Within r²SCANh, α-Al2O3 is found to have a formation energy per atom of -3.34 eV atom⁻¹. In the lab, Al2O3 (R-3c) shows a formation enthalpy of -1675.7 kJ/mol (corundum, single crystal, 298.15 K, combustion calorimetry).